Simulation summary

K3LaF6 (C2/m), (010) surface, 10.0 Å film | DFT-r2SCAN | E_vac − E_VBM: 7.67 eV
Ag2RaSe4Sn (#23), (001) slab, 8.5 Å film | r²SCAN+SOC (remark: doubtful: it includes the strain energy of another functional's geometry) | surface formation energy: 0.28 J m⁻²
C2Ca2CoN2 (#72), Ga atom occupying a Co lattice site (Ga_Co), 1 in 4 | mBEEF (remark: doubtful: it includes the strain energy of another functional's geometry) | substitutional energy: 2.48 eV
BCo6Sn2 (#225), (111) slab, 17.2 Å film | r²SCAN+rVV10 | work function: 4.44 eV
Ga2RhSc3 (#123) | PBEsol+DMFT | highest long-lived on-site d-electron moment in the paramagnetic (PM) phase: 0.061 μB | largest instantaneous d-electron local moment: 1.215 μB | quasiparticle mass enhancement: 1.035
CaBi (P4/mmm), (110) surface, 5.2 Å film | DFT-r2SCAN | avg. NN distance rNN: 3.435 Å | extent of the slab's atomic coordinates along the surface normal: 2.936 Å | shortest interatomic contact: 3.435 Å
AlAu2BaSn (#129) | vdW-DF | DOS within ~0.4 eV of EF: 0.474 states/eV per atom
F5KNaNbO (#129), (100) slab, 6.0 Å film | DFT-PBEsol | E_vac − E_CBM: 3.14 eV
L12 Fe3Pt (Pm-3m), Sb substituting for Fe, 1 in 24 | DFT-r2SCAN (remark: doubtful: the cells may differ in a second way, such as a distortion that only some of them made, so their differences needn't come from the stated change) | substitutional energy: 0.29 eV
Cu2HgS2Se2Sn (#5) | DFT-r2SCAN | unit-cell parameter a: 12.55 Å | unit cell dimension b: 5.716 Å | lattice parameter c: 5.731 Å
Ag3BiSe4 (#31), Cl atom occupying a Se lattice site (Cl_Se) (site 1 of 3), 1 in 16 | r²SCAN+SOC | DOS within ~0.4 eV of EF: 0.484 states/eV per atom
stannite Cu2CdSnS4 (I-42m), Pb substituting for Cu, 1 in 8 | AM05 (remark: doubtful) | calculated widest band gap in the vicinity of the Fermi level: 0.272 eV [experimental value: undoped Cu2CdSnS4 (stannite, I-42m): band gap 1.29 eV (direct)]
GaB4As4Sb (I-4) | PET-OMAD-S (machine-learned potential) | isotropic shear modulus μ (Hill approximation): 80.73 GPa | isotropic Young's modulus in the Voigt–Reuss–Hill (VRH) scheme: 194.8 GPa | C11: 204.6 GPa | C12: 55.29 GPa | C13: 70.60 GPa | C33: 194.2 GPa
Hf6Al2N (Fm-3m), (111) surface, 5.0 Å film | PET-OMat-S (machine-learned potential) | surface formation energy: 1.61 J m⁻²
Al2Cu9Sr3 (#12) | r²SCAN+rVV10 | DOS within ~0.4 eV of EF: 0.422 states/eV per atom
Cd4GeSe8Si (#38) | GAM | calculated Eg: 1.48 eV
Se2Te2TiZr, Br atom occupying a Te lattice site (Br_Te) (site 4 of 4) in a sheet, 1 in 12 | DFT-HSE06 | work function: 4.87 eV
Zr5Ti3N8 (Cmm2), neutral Ti vacancy (site 1 of 2), 32-atom cell, from the pure elements | r²SCAN+D3(BJ)-ATM | E_form: 3.15 eV
CuGaO3SSr2 (#129), (100) slab, 3.8 Å film | DFT-PBEsol (remark: doubtful) | work function: 3.57 eV
Ti3B2 (P4/mbm), neutral B vacancy, 30-atom cell, B-rich | GAM | E_form: 3.18 eV
chalcostibite CuSbS2 (Pnma), V substituting for Sb, 1 in 8 | DFT-PBEsol | cell spin magnetic moment: 2 μB | largest atomic spin magnetic moment: 1.710 μB
BaGa4Pd3 (#123) | DFT-HSE06 | DOS within ~0.4 eV of EF: 0.359 states/eV per atom
S4Te2VZr2, Bi atom occupying a Te lattice site (Bi_Te) (next to 2 V and 1 Zr) in a sheet, 1 in 6 | DFT-PBEsol (remark: doubtful) | work function: 5.19 eV
AlPb2Zr5 (#140), (101) slab, 7.4 Å film | DFT-PBEsol | DOS within ~0.2 eV of EF: 1.157 states/eV per atom